Crystal	Symmetry	Theory	Bulk modulus [GPa]
VMgNaO$_4$	Cmcm	CHGNet 0.3.0 (machine-learned potential)	83
NbSeSBr2	Cm	PBE+D3(BJ)	26
In5GaAs2N4	Cm	MACE-MPA-0 (machine-learned potential)	91
Hf2TiSnO8	Immm	SevenNet-0+D3(BJ) (machine-learned potential)	199
NiPtFe$_2$	P4/mmm	DFT (PBEsol)	217
MnCoPtNi	Pmm2	SevenNet-l3i5 (machine-learned potential)	192
Sc4InAl3N8	P2/m	DFT (PBEsol)	214
GaAl$_3$Sr$_4$Si$_4$H$_4$	P3m1	PET-OMat-S (machine-learned potential)	51
In$_2$GaSc$_3$N$_6$	Pm	PET-OMat-S (machine-learned potential)	154
Pt$_2$Pd$_6$GeSi$_7$	Pm	PET-MAD-S 1.6 (machine-learned potential)	153
Sn$_2$Cd$_2$Ni$_3$	C2/m	MACE-MPA-0 (machine-learned potential)	82
SnTaSe$_4$	P2/m	DFT (LDA)	45
LaSnPb2	P4/mmm	DFT (PBE)	50
VTa$_5$C$_6$	C2/m	PET-MAD-S 1.6 (machine-learned potential)	252
Ga$_2$TeSe	P6$_3$mc	PET-MAD-S 1.6+D3(BJ) (machine-learned potential)	29
AuPd$_2$Pt$_{12}$	C2/m	EAM (force field)	262